Computed values

r2SCAN meta-GGA gives BaBiK (space group P63/mmc) an E_form of -0.93 eV per atom.
r2SCAN meta-GGA gives AlAs2Ge2LiSi5 (space group C2/m) an E_form of -0.20 eV per atom.
r2SCAN meta-GGA predicts that O3TaTl (space group Fd-3m) has an E_form of -2.48 eV per atom.
r2SCAN meta-GGA gives B4Hf2NTi (space group R-3m) an E_form of -1.26 eV per atom.
r2SCAN meta-GGA gives Ge12Ti5V (space group F222) an E_form of -0.35 eV per atom.
r2SCAN meta-GGA gives Zr2NTe2 (space group P-3m1) an E_form of -1.22 eV per atom.
r2SCANh gives W4Re3Ir (space group Im-3m) an E_form of 0.14 eV per atom.
r2SCAN meta-GGA gives Mg2Ti3Rh2AuIn3 (space group I-4m2) an E_form of -0.41 eV per atom.
r2SCAN meta-GGA predicts that Cs2H6Sn (space group Fm-3m) has an E_form of -0.11 eV per atom.
r2SCAN meta-GGA predicts that Nb2B2C (space group P-6m2) has an E_form of -0.69 eV per atom.
r2SCAN meta-GGA predicts that BiNiO21Pb6Si6Tl (space group P-1) has an E_form of -2.15 eV per atom.
r2SCAN meta-GGA predicts that AuLa2LiO6 (space group P21/c) has an E_form of -2.30 eV per atom.